ordered Sn₀.₅Si₀.₅Ge₂N₄ [Pm, monoclinic] / HSEsol+SOC / effective mass of electrons: 0.29 m_0
AgCd2GaSe4 [I-42m] / r2SCAN meta-GGA / effective mass of electrons: 0.10 m_0
Au₂CdSiSe₃Te [Cm, monoclinic] / v2-sregTM / effective mass of electrons: 0.47 m_0
MgCd₂AsClI₂ [Pm, monoclinic] / DFT-LDA / effective mass of electrons: 0.18 m_0
ordered CsAuZnTe₁.₅Se₀.₅ [Cm, monoclinic] / DFT (PBEsol) (remark: doubtful) / effective mass of electrons: 0.26 m_0
Ba₂MgS₃ (barium magnesium sulfide) [P-3m1, trigonal] / DFT (PBEsol) / effective mass of electrons: 0.43 m_0
CsScCdF₆ (cesium scandium cadmium fluoride) [P312, trigonal] / HSE06 hybrid DFT / effective mass of electrons: 0.66 m_0
KMgPCl₆ [P312, trigonal] / PBEsol+D3 / effective mass of electrons: 1.32 m_0
Rb6OPo2 [P-3m1] / r2SCAN meta-GGA / effective mass of electrons: 0.24 m_0
Ca₂AuP (calcium gold phosphide) [Fm-3m, cubic] / DFT (PBEsol) (remark: doubtful: the gap is so narrow that the bands may be inverted) / effective mass of electrons: 0.13 m_0
Sr₂CuAgP₂ (strontium copper silver phosphide) [P-6m2, hexagonal] / r2SCAN meta-GGA (remark: doubtful: the gap is so narrow that the bands may be inverted) / effective mass of electrons: 0.69 m_0
Cd₂Mn₃SSe₄ [R3m, rhombohedral] / r2SCAN+rVV10 (remark: not the ground state) / effective mass of electrons: 0.09 m_0
MgGa₄As₄Se [R3m, rhombohedral] / r2SCAN meta-GGA / effective mass of electrons: 0.07 m_0
CaTlO₆I [P312, trigonal] / PBEsol+D3 / effective mass of electrons: 0.37 m_0
Ba₂SrSiO₅ [I4/mcm, tetragonal] / r2SCAN+D3(BJ) / effective mass of electrons: 1.12 m_0
Ba₂PdPtH₈ (barium palladium platinum hydride) [C2/m, monoclinic] / vdW-DF-cx / effective mass of electrons: 0.33 m_0
ordered Cd₀.₇₅Zn₀.₂₅Se [Cm, monoclinic] / r2SCAN+D3(BJ) / effective mass of electrons: 0.11 m_0
CaOCl [C2/m, monoclinic] / r2SCAN+rVV10 (remark: doubtful) / effective mass of electrons: 1.29 m_0
Ba₂SeS₂ [Cmc2₁, orthorhombic] / r2SCAN meta-GGA (remark: doubtful) / effective mass of electrons: 0.52 m_0
Zr3S2Se4 [P3m1] / HLE17 / effective mass of electrons: 0.69 m_0
Fr₃Cs₃H₂Cl₄ [C2/m, monoclinic] / DFT (PBEsol) / effective mass of electrons: 0.46 m_0
CsLaTeSe [R3m, rhombohedral] / r2SCAN meta-GGA / effective mass of electrons: 0.70 m_0
RbKAuBi [Ama2] / DFT (PBEsol) / effective mass of electrons: 0.22 m_0
BaSrGeSe₄ [Pm, monoclinic] / DFT (PBEsol) (remark: doubtful) / effective mass of electrons: 0.32 m_0
CsYHgBr6 [P312] / r2SCAN meta-GGA / effective mass of electrons: 0.81 m_0
Ga3Al2P3As2 [R3m] / DFT (PBEsol) / effective mass of electrons: 0.35 m_0
K₂SnWO₆ (potassium tin tungsten oxide) [Fm-3m, cubic] / r2SCAN meta-GGA (remark: doubtful) / effective mass of electrons: 1.88 m_0
ordered LiAlSe₀.₅S₁.₅ [C2, monoclinic] / r2SCAN meta-GGA / effective mass of electrons: 0.42 m_0
ordered Sr₀.₂₅Ba₀.₇₅S [P4/mmm, tetragonal] / revTPSS (remark: doubtful) / effective mass of electrons: 0.44 m_0
ordered KAuSe₀.₂₅S₀.₇₅ [Pm, monoclinic] / r2SCAN meta-GGA / effective mass of electrons: 0.46 m_0
CsKSe (cesium potassium selenide) [P4₂/mmc, tetragonal] / r2SCAN meta-GGA / effective mass of electrons: 0.35 m_0
Na₃AuTe₂ (sodium gold telluride) [R-3c, rhombohedral] / r2SCAN+D4 / effective mass of electrons: 0.32 m_0